Relaxed structures from a DFT study of the etch step (*O)3Si(CH3) + HF(g) → (*O)2SiF(CH3) + *OH (HF breaking the Si-O back bond) on α-cristobalite SiO2(101) with 4.9 Si-CH3 per nm²

They can include metastable forms, forms that only their symmetry keeps from distorting, and reference structures, such as a clean host or a free molecule. Many lattices were held, and may come from another functional. Learned potentials proposed many of the starting structures, and made any amorphous part.

A slab (8 C, 1 F, 33 H, 56 O and 32 Si atoms), relaxed in r2SCAN+rVV10 with the first 40 atoms held:
130
Lattice="12.8567 0 0 -2.0524 12.6918 0 0 0 22.5" pbc="T T F"
H 7.08 2.814 6
H 3.353 5.987 6
H -0.375 9.16 6
H 8.755 12.333 6
H 1.73 0.184 6.474
H 10.859 3.357 6.474
H 7.132 6.53 6.474
H 3.405 9.703 6.474
O 5.86 1.102 7.332
O 2.133 4.275 7.332
O 11.262 7.448 7.332
O 7.535 10.621 7.332
Si 6.589 2.542 7.355
Si 2.862 5.715 7.355
Si -0.866 8.888 7.355
Si 8.264 12.061 7.355
Si 2.254 0.295 7.843
O 9.267 0.518 7.774
Si 11.383 3.467 7.843
O 5.539 3.691 7.774
Si 7.656 6.64 7.843
O 1.812 6.864 7.774
Si 3.929 9.813 7.843
O 10.941 10.037 7.774
O 0 2.816 7.898
O 9.129 5.989 7.898
O 5.402 9.162 7.898
O 1.675 12.335 7.898
Si 5.232 0.017 8.345
O 2.383 1.84 8.29
Si 1.505 3.19 8.345
O 11.512 5.013 8.29
Si 10.634 6.363 8.345
O 7.785 8.186 8.29
Si 6.907 9.536 8.345
O 4.058 11.358 8.29
O 7.806 2.577 8.414
O 4.078 5.75 8.414
O 0.351 8.923 8.414
O 9.481 12.096 8.414
Si 9.101 1.718 8.845
Si 5.378 4.894 8.846
Si 1.648 8.065 8.84
Si 10.78 11.241 8.842
O 10.408 2.67 8.867
O 6.684 5.844 8.867
O 2.954 9.023 8.874
O -0.771 12.194 8.866
O 5.275 0.623 9.849
O 1.526 3.811 9.839
O 10.663 6.984 9.841
O 6.965 10.145 9.836
O 8.863 1.126 10.323
O 5.172 4.308 10.336
O 1.433 7.45 10.312
O 10.594 10.652 10.328
Si 4.721 0.425 11.349
Si 0.952 3.57 11.327
Si 10.091 6.743 11.332
O 5.722 8.307 11.265
Si 6.347 9.806 11.29
O 0.171 2.158 11.368
O 9.32 5.318 11.354
H 4.255 10.5 11.51
O 2.02 11.642 11.466
O 5.148 10.849 11.629
O 3.588 1.54 11.66
O -0.059 4.763 11.727
O 9.071 7.928 11.733
O 10.95 0.587 11.841
Si 9.49 1.275 11.799
Si 5.772 4.415 11.831
O 3.526 6.927 11.849
Si 2.069 7.618 11.785
Si -1.661 10.842 11.814
O 7.244 3.75 11.902
O -0.182 10.188 11.902
O 9.661 2.838 12.213
O 2.25 9.184 12.161
O -1.522 12.4 12.235
O 5.903 5.941 12.348
O 5.883 0.628 12.447
Si 12.43 1.018 12.359
O 2.159 3.599 12.407
Si 8.749 4.179 12.36
O 11.295 6.769 12.419
Si 5.03 7.312 12.35
O 7.528 9.94 12.389
Si 1.33 10.509 12.407
Si 3.449 2.693 12.804
O 4.781 3.621 12.828
Si -0.23 5.936 12.84
O 1.063 6.923 12.836
Si 8.873 9.126 12.823
O 10.174 10.104 12.824
O 8.53 0.521 12.851
Si 7.067 0.447 13.529
C 4.97 8.076 14.025
H 4.302 8.943 14.017
C 12.326 1.598 14.108
C 8.759 4.788 14.106
H 11.445 2.236 14.223
C 1.352 10.95 14.191
F 4.86 11.722 14.243
H 7.821 5.306 14.322
H 9.573 5.493 14.285
H 0.338 2.178 14.423
H 5.947 8.433 14.355
H 0.693 11.796 14.4
H 2.323 1.348 14.521
C 3.215 1.977 14.482
H 6.704 2.69 14.483
C 8.716 8.477 14.539
H 2.362 11.203 14.527
H 11.659 4.547 14.64
C -0.389 5.274 14.55
H 7.977 7.678 14.615
H 12.214 0.747 14.786
H 4.07 1.358 14.762
H 8.859 3.966 14.819
H 0.542 4.782 14.845
H 4.595 7.363 14.766
H 1.001 10.099 14.783
C 6.926 1.696 14.875
H 9.679 8.077 14.869
H 3.11 2.764 15.234
H 8.427 9.276 15.228
H -0.579 6.085 15.26
H 7.862 1.741 15.439
H 6.135 1.43 15.581

A slab (8 C, 1 F, 33 H, 56 O and 32 Si atoms), relaxed in r2SCAN+rVV10 with the first 40 atoms held:
130
Lattice="12.8567 0 0 -2.0524 12.6918 0 0 0 22.5" pbc="T T F"
H 7.08 2.814 6
H 3.353 5.987 6
H -0.375 9.16 6
H 8.755 12.333 6
H 1.73 0.184 6.474
H 10.859 3.357 6.474
H 7.132 6.53 6.474
H 3.405 9.703 6.474
O 5.86 1.102 7.332
O 2.133 4.275 7.332
O 11.262 7.448 7.332
O 7.535 10.621 7.332
Si 6.589 2.542 7.355
Si 2.862 5.715 7.355
Si -0.866 8.888 7.355
Si 8.264 12.061 7.355
Si 2.254 0.294 7.843
O 9.266 0.518 7.774
Si 11.383 3.467 7.843
O 5.539 3.691 7.774
Si 7.656 6.64 7.843
O 1.812 6.864 7.774
Si 3.929 9.813 7.843
O 10.942 10.037 7.774
O 0 2.816 7.898
O 9.129 5.989 7.898
O 5.402 9.162 7.898
O 1.675 12.335 7.898
Si 5.232 0.017 8.345
O 2.383 1.84 8.29
Si 1.505 3.19 8.345
O 11.512 5.013 8.29
Si 10.634 6.363 8.345
O 7.785 8.186 8.29
Si 6.907 9.536 8.345
O 4.058 11.358 8.29
O 7.806 2.577 8.414
O 4.078 5.75 8.414
O 0.351 8.923 8.414
O 9.48 12.096 8.414
Si 9.101 1.718 8.846
Si 5.378 4.894 8.846
Si 1.648 8.065 8.84
Si 10.78 11.241 8.842
O 10.408 2.67 8.867
O 6.683 5.844 8.867
O 2.954 9.022 8.875
O -0.771 12.194 8.866
O 5.274 0.625 9.848
O 1.528 3.812 9.838
O 10.665 6.985 9.841
O 6.968 10.142 9.837
O 8.862 1.125 10.324
O 5.171 4.305 10.334
O 1.429 7.452 10.312
O 10.593 10.651 10.328
Si 0.957 3.568 11.327
Si 10.097 6.741 11.333
O 5.731 8.308 11.277
Si 6.356 9.807 11.295
Si 4.726 0.422 11.351
O 0.18 2.154 11.368
O 9.328 5.317 11.351
H 4.266 10.511 11.503
O 2.033 11.635 11.463
O 5.159 10.852 11.634
O 3.589 1.53 11.672
O -0.057 4.757 11.729
O 9.077 7.925 11.739
O 10.954 0.586 11.835
Si 9.494 1.274 11.798
Si 5.776 4.412 11.828
O 3.53 6.925 11.832
Si 2.073 7.616 11.782
Si -1.655 10.84 11.811
O 7.25 3.748 11.896
O -0.174 10.188 11.89
O 9.666 2.837 12.213
O 2.254 9.18 12.165
O -1.516 12.397 12.233
O 5.905 5.937 12.345
Si 5.03 7.306 12.349
O 5.893 0.625 12.445
Si 12.434 1.014 12.356
O 2.167 3.599 12.404
Si 8.754 4.177 12.357
O 11.302 6.767 12.42
O 7.54 9.943 12.391
Si 1.335 10.507 12.403
Si 3.454 2.692 12.807
O 4.788 3.615 12.826
Si -0.223 5.933 12.841
O 1.071 6.917 12.835
Si 8.882 9.125 12.827
O 10.187 10.1 12.824
O 8.538 0.521 12.854
Si 7.074 0.442 13.528
C 4.945 8.045 14.033
H 4.352 8.965 14.014
C 12.324 1.59 14.106
C 8.758 4.79 14.099
H 11.452 2.24 14.216
C 1.345 10.956 14.185
F 4.868 11.717 14.243
H 7.844 5.359 14.291
H 9.605 5.451 14.295
H 0.343 2.153 14.433
H 5.929 8.307 14.426
H 0.709 11.824 14.377
H 2.333 1.358 14.538
C 3.217 1.997 14.494
H 6.694 2.682 14.487
C 8.73 8.483 14.546
H 2.357 11.18 14.534
C -0.372 5.277 14.555
H 7.988 7.687 14.629
H 11.69 4.535 14.652
H 4.472 7.348 14.731
H 12.192 0.736 14.777
H 4.078 1.396 14.791
H 8.796 3.967 14.816
H 0.569 4.804 14.849
H 0.959 10.121 14.777
C 6.927 1.689 14.876
H 9.693 8.08 14.872
H 3.096 2.797 15.23
H 8.449 9.286 15.233
H -0.573 6.088 15.26
H 7.864 1.743 15.438
H 6.14 1.414 15.583
